Calculations on the reaction Si(CH3)3(N(C(CH3)(NCH3))(CH3))* → Me-amd* + Si(CH3)3* on Ru(0001) (Me-amd: N,N'-dimethylacetamidinate) with rev-vdW-DF2 (remark: this method missed its lab check) yield an activation barrier relative to the adsorbed reactant of 0.74 eV and a TS energy vs. gas-phase reactant of -1.32 eV. With optB88-vdW//rev-vdW-DF2, we obtain for the reaction SiH2Cl2* → SiH2Cl* + Cl* on Mo(321) (remark: the same calculation in rev-vdW-DF2 missed its lab check; it probably has a faster way to split; the saddle is mainly another motion than the bond's breaking; further bonds break past the saddle) an activation barrier relative to the adsorbed reactant of 0.10 eV and a TS energy vs. gas-phase reactant of -0.77 eV.